Simulation summary

compound	space group	system	theory	vacuum work function [eV]
ZrTiGe2	P-6m2	(11-20) surface, 7.9 Å film	PBEsol	4.2